Q: What does r2SCAN+rVV10 with HSE06 band edges give for Fdd2 PtF4(010) on C2/c SrGa4O7(100)?
A: The valence offset (film less substrate) is -0.707 eV and the conduction offset (film less substrate) is -1.78 eV.

Task: estimate the r2SCAN+rVV10 with HSE06 band edges result for K2Se(110) on GaP(110).
Answer: valence offset (film less substrate) -1.30 eV and conduction offset (film less substrate) -0.548 eV

Task: estimate the r2SCAN+rVV10 with HSE06 band edges result for TiO2(100) [P4_2/mnm] on AlSb(110).
Answer: valence offset (film less substrate) -3.01 eV and conduction offset (film less substrate) -1.19 eV

Task: estimate the r2SCAN+rVV10 with HSE06 band edges result for SrCl2(110) on SrTiO3(110).
Answer: valence offset (film less substrate) -0.747 eV and conduction offset (film less substrate) 2.56 eV